Computed values

Q: What does r²SCAN give for potassium erbium double sulfate (P2₁/c, monoclinic) (at 300 K)?
A: The κ_lat is 1.0 W/m·K, the lattice thermal conductivity κl in the absence of isotopic disorder is 1.0 W/m·K, the κph with boundary scattering for 100 nm grains is 0.94 W/m·K, the lattice component of thermal diffusivity is 0.49 mm²/s and the heat-capacity-weighted relative anharmonic linewidth (% of phonon frequency) is 3.6.

Q: What does r2SCAN+U give for gillespite-type SrCrSi₄O₁₀ (at 300 K)?
A: The a-axis phonon thermal conductivity κph is 2.2 W/m·K, the κ_lat (b axis) is 2.2 W/m·K and the lattice thermal conductivity along [001] is 1.0 W/m·K.

Q: What does r²SCAN give for BaAu₂(SO₄)₄ (C2/m, monoclinic) (at 300 K)?
A: The κ_lat is 1.8 W/m·K, the lattice thermal conductivity κl in the absence of isotopic disorder is 1.8 W/m·K, the κph with boundary scattering for 100 nm grains is 1.6 W/m·K, the lattice component of thermal diffusivity is 1.1 mm²/s and the heat-capacity-weighted relative anharmonic linewidth (% of phonon frequency) is 1.8.

Task: estimate the r²SCAN result for hafnium sulfate (Pnma, orthorhombic) (at 300 K).
Answer: κ_lat 1.5 W/m·K, lattice thermal conductivity κl in the absence of isotopic disorder 1.5 W/m·K, lattice component of thermal diffusivity 0.66 mm²/s and heat-capacity-weighted relative anharmonic linewidth (% of phonon frequency) 3.1